{"compound": "pyridine adsorbed on β-Si3N4(0001) with 6.0 F and 6.0 NH per nm²", "system": "coverage 0.67 per nm², intact", "method": "r²SCAN+rVV10", "shortest nonbonded H···F distance between adsorbate H and surface F [Å]": 2.29}